{"compound": "orthorhombic hafnium orthosilicate", "space_group": "#65", "method": "DFT (PBEsol)", "lowest Γ-point phonon frequency excluding acoustic modes (imaginary reported as negative) [cm-1]": 141.8, "mean electronic dielectric constant ε∞": 4.320, "expt.": "HfSiO4 (phase not stated): electronic permittivity 3.8"}
{"compound": "tetragonal MgSn₃O₄", "space_group": "#99", "system": "cell parameters taken from CdSn₃O₄", "method": "r2SCAN+D3(BJ)", "hole effective mass (harmonic mean over directions) [m_e]": 1.166}